r²SCAN with HSE06 band edges gives the Ar_i defect in ferroelectric LiNbO3 (remark: the carriers may be the host's own; a lower state may be missing; the guest may have taken a host atom's site; a further charge may be stable) a highest stable charge of 4 e and a lowest stable charge of 0.00 e.
r²SCAN with HSE06 band edges gives the B_i defect in ordered Ga0.25Al0.75P (P-43m) (chemically ordered alloy) (remark: a lower state may be missing) a highest stable charge of 3 e and a lowest stable charge of -1 e.
DFT-HSE06 gives the Hf_Al defect in ordered AlSb0.5As0.5 (P-4m2) (chemically ordered alloy) (remark: a further charge may be stable; this method missed its lab check) a highest stable charge of 1 e and a lowest stable charge of 0.00 e.
DFT-HSE06 gives the Au_Hf defect in ordered Hf0.5Zr0.5O2 (P21) (chemically ordered alloy) a highest stable charge of 1 e and a lowest stable charge of -3 e.
DD-RSH-CAM predicts that Pb on La's site in cubic La2O3 (Ia-3) (on the 8a site with 6 O neighbours at a mean 2.45 Å) (remark: this method missed its lab check) has a highest stable charge of 1 e and a lowest stable charge of -3 e.
DFT-HSE06 predicts that the K_Pb defect in rock-salt PbSe (Fm-3m) (remark: this method missed its lab check) has a highest stable charge of 0.00 e and a lowest stable charge of -1 e.
DFT-HSE06 predicts that the Sc_Mg defect in ordered Mg0.5Zn0.5Se (P-4m2) (chemically ordered alloy) (remark: a lower state may be missing; a further charge may be stable; this method missed its lab check) has a highest stable charge of 1 e and a lowest stable charge of 0.00 e.
DFT-HSE06 gives the Be_Si defect in zircon (ZrSiO4) (remark: a charge may not be stable) a highest stable charge of 2 e.
DD-RSH-CAM gives Gd on Ga's site in GaAl7N8 (Cm) (an ordered alloy) a highest stable charge of 1 e and a lowest stable charge of 0.00 e.
r²SCAN+rVV10 with HSE06 band edges gives the Si_i defect in ordered Mg0.75Cd0.25Te (P-43m) (chemically ordered alloy) (remark: a lower state may be missing; the guest may have taken a host atom's site; a further charge may be stable) a highest stable charge of 4 e.
DD-RSH-CAM gives the Zn_Ti defect in rhombohedral BaTiO3 a highest stable charge of 2 e and a lowest stable charge of -2 e.
r²SCAN with HSE06 band edges gives Re on Ti's site in cubic SrTiO3 (Pm-3m) (remark: a further charge may be stable) a highest stable charge of 3 e.
r²SCAN with HSE06 band edges predicts that the Be_Al defect in ordered In0.25Al0.75P (P-43m) (chemically ordered alloy) (remark: this method missed its lab check) has a highest stable charge of 0.00 e and a lowest stable charge of -1 e.
DFT-HSE06 gives WSe2 (2H, freestanding monolayer, 2% biaxial compression) with F in place of one Se atom a highest stable charge of 1 e and a lowest stable charge of -1 e.
DFT-HSE06 gives the O_Te defect in rhombohedral GeTe (remark: this method missed its lab check) a highest stable charge of 0.00 e.
DFT-HSE06 gives Mo on Cd's site in zinc-blende CdTe (F-43m) a highest stable charge of 2 e and a lowest stable charge of 0.00 e.
r²SCAN+rVV10 with HSE06 band edges predicts that the B_Mo defect in alpha-MoO3 (Pnma) (remark: a further charge may be stable) has a highest stable charge of 2 e and a lowest stable charge of -3 e.
DD-RSH-CAM gives the K_Al defect in ordered Ga0.75Al0.25P (P-43m) (chemically ordered alloy) a highest stable charge of 1 e and a lowest stable charge of -2 e.
DD-RSH-CAM predicts that the Se_P defect in ordered In0.5Al0.5P (P-4m2) (remark: a further charge may be stable; this method missed its lab check) has a highest stable charge of 1 e and a lowest stable charge of 0.00 e.
DFT-HSE06 gives the W_Zn defect in ordered Mg0.5Zn0.5O (Pmc21) (chemically ordered alloy) (remark: a further charge may be stable) a highest stable charge of 4 e and a lowest stable charge of 0.00 e.
DFT-HSE06 predicts that the Zr_La defect in rhombohedral LaAlO3 (R-3c) (remark: this method missed its lab check) has a highest stable charge of 1 e.
DFT-HSE06 gives the Zr_Hf defect in ferroelectric orthorhombic HfO2 (remark: a further charge may be stable) a highest stable charge of 0.00 e.
DFT-HSE06 predicts that Te on Sb's site in Al8SbAs7 (F-43m) (an ordered alloy) (remark: this method missed its lab check) has a highest stable charge of 1 e and a lowest stable charge of 0.00 e.
DFT-HSE06 predicts that interstitial Pd in MgZn7Se8 (F-43m) (an ordered alloy) (remark: a lower state may be missing; a further charge may be stable; this method missed its lab check) has a highest stable charge of 1 e and a lowest stable charge of 0.00 e.